DFT results

We ran HSE06 on BaBiAsO6 (P312) and found that its theoretical smallest direct gap is 3.256 eV.
When rhombohedral cadmium hafnate (R$\bar{3}$, No. 148) is calculated with HSE06, the theoretical smallest direct gap is 4.531 eV.
We ran DD-r2SCANH on rhombohedral Li$_2$TlAsI$_6$ (R$\bar{3}$, No. 148) (+2% [0001] uniaxial strain) and found that its theoretical smallest direct gap is 3.131 eV.
We ran HSE06 on monoclinic Au$_2$HgSnS$_3$Te (Cm, No. 8) (remark: doubtful) and found that its theoretical band gap is 0.37 eV.
We ran HSE06 on triclinic GePb$_2$Si$_2$C$_4$Sn (P1, No. 1) and found that its energy of formation is 0.72 eV per atom.
We ran r2SCAN+rVV10 on tetragonal WTaNbRu$_3$ (P4mm, No. 99) and found that its density of states within about 0.2 eV of the Fermi level is 0.788 states/eV per atom.
We ran optB88-vdW on monoclinic PdNb$_2$S$_6$ (C2/m, No. 12) and found that its density of states within about 0.2 eV of the Fermi level is 0.175 states/eV per atom.
When cubic PdZn$_2$ (Fm$\bar{3}$m, No. 225) (at the lattice parameters of PdAl$_2$) is calculated with HSE06, the theoretical band gap is 0.00 eV.
When tetragonal HfThCl$_8$ (I$\bar{4}$m2, No. 119) is calculated with r2SCAN, the static permittivity is 14.2.
We ran PBEsol on LuCuSi (P63mc) (+1% biaxial strain in the (0001) plane) and found that its lowest optical phonon at the zone centre (negative if imaginary) is 106.2 cm⁻¹.
When tetragonal CdNbPt$_2$ (P4/mmm, No. 123) is calculated with r2SCAN, the density of states within about 0.2 eV of the Fermi level is 0.384 states/eV per atom.
When Ga3AlNP3 (Pmm2) is calculated with SCAN+rVV10, the mean electron mass is 0.19 electron masses.